Calculated properties

At the DD-PBE0 on HSE06 geometries level, an aluminum dopant on a zinc site paired with a nitrogen dopant on an oxygen site in InGaZnO4 (P2/m) (Ga and Zn ordered in rows, charge +1, spin 1/2, on the O site with 2 Ga and 2 Zn at a mean 2.03 Å, about Cs symmetry, nucleus: In with 6 O at 2.15 to 2.23 Å, 3.19 Å from the atom with the most spin) shows a quadrupolar coupling constant CQ of ¹¹⁵In of 129 MHz and an integrated spin magnetization in the atom's Voronoi volume of -0.002 electrons.
At the HSE06 hybrid DFT level, the oxygen self-interstitial paired with the oxygen self-interstitial in bixbyite In2O3 (Ia-3) (charge +1, spin 1/2, about C1 symmetry, nucleus: In with 6 O at 2.11 to 2.24 Å, 4.63 Å from the atom with the most spin) shows a quadrupolar coupling constant CQ of ¹¹⁵In of 144 MHz, an electric field gradient asymmetry parameter of 0.68 and an integrated spin magnetization in the atom's Voronoi volume of 0.000 electrons.